Compound	Space group	System	Functional	Remark	Surface energy γ [J/m²]
LiAgCl2	P4/mmm	(110) surface, 13.3 Å film	MS2	doubtful: it includes the strain energy of another functional's geometry	0.10